Calculated properties

At the MACE-MPA-0+D3(BJ) (machine-learned potential) level, Mg₂SSe in P4̄m2, #115 ((001) plane strained biaxially by +1%) shows a strain-induced change in total energy of 0.706 meV atom⁻¹ and an average of the two in-plane principal stresses (tension taken as positive) of 0.456 GPa.
At the DFT-PBE level, YSc in P6̄m2, #187 shows a N(E) within ~0.2 eV of EF of 1.900 states/eV per atom and a ⟨vF⟩ of 2.603 10⁵ m/s.
At the DFT-PBE level, Au₂PTe₃I₂ in Pm, #6 ((001) plane strained biaxially by -1%) shows a maximum first-shell Te–neighbour separation r_max of 2.839 Å and an ε⊥ (normal to the (001) plane) of 1.231 %.
According to PET-MAD-S 1.6 (machine-learned potential), AuInTe₂ in P3m1, #156 has an E_f of -0.27 eV per atom.
At the HSE06@PBE level, wurtzite ZnO in P63mc (-0.8% uniaxial strain along [1-100]) shows a theoretical direct band gap of 2.453 eV. As measured, unstrained ZnO (P63mc) has a band gap of 3.2 eV (300 K).
At the WC level, L12 TiPd3 in Pm-3m shows a lowest zone-center optical phonon frequency (negative if imaginary) of 153.1 cm^-1.
At the PET-OMat-S (machine-learned potential) level, RuFeNiAl in F4̄3m, #216 shows an E_f of -0.30 eV per atom.
At the r2SCAN+D3(BJ) level, W2MoReS8 in P-6m2 (at 1.5 GPa) shows a N(E) within ~0.4 eV of EF of 0.277 states/eV per atom.
According to MACE-MPA-0 (machine-learned potential), MgPb2Se2Te in Imm2 (+0.75% biaxial strain in the (010) plane) has a strain-induced change in total energy of 1.109 meV atom⁻¹ and an average of the two in-plane principal stresses (tension taken as positive) of 0.799 GPa.
At the DFT-PBEsol level, TiMoC in R3m, #160 shows a theoretical band-gap energy of 0.00 eV.
According to DFT-PBE, In₂PdSn in P3m1, #156 has an E_f of -0.15 eV per atom.
At the DFT-PBE level, Tl₂CrMnCl₆ in P4/mmm, #123 (uniaxial strain ∥ [100]: -1%) shows a N(E) within ~0.2 eV of EF of 0.094 states/eV per atom, a spin polarization near the Fermi level of 95.46 %, a highest spin moment of any atom of 4.338 Bohr magnetons, a strain-induced change in total energy of 0.556 meV atom⁻¹ and a σ_uniaxial (tensile > 0) of -0.542 GPa.
At the DFT-PBE level, La4PO4Cl in C2/m shows a mean bond length between the La site and its 4 nearest neighbours of 2.378 Å.
At the DFT-PBEsol level, Ca₅As₃H in P6₃/mcm, #193 ((0001) plane strained biaxially by +2%) shows a directional harmonic mean hole mass ⟨1/mh*⟩⁻¹ of 0.192 m_0, a strain-induced change in total energy of 7.518 meV atom⁻¹ and an average of the two in-plane principal stresses (tension taken as positive) of 2.703 GPa.
At the DFT-PBEsol level, ScAlN₂ in I4₁/amd, #141 shows a lattice constant a of 4.349 Å, a c of 8.360 Å, a crystallographic density Dx of 4.198 g/cm³, a mean nearest-neighbour (NN) spacing of 2.042 Å, a shortest N–neighbor distance in the first coordination shell of 1.997 Å and a maximum first-shell N–neighbour separation r_max of 2.183 Å.
At the DFT-PBEsol level, Ag₅NiSn₂ in Pm, #6 ((100) plane strained biaxially by +2.4%) shows a N(E) within ~0.4 eV of EF of 0.399 states/eV per atom, a strain-induced change in total energy of 7.477 meV atom⁻¹ and an average of the two in-plane principal stresses (tension taken as positive) of 2.930 GPa.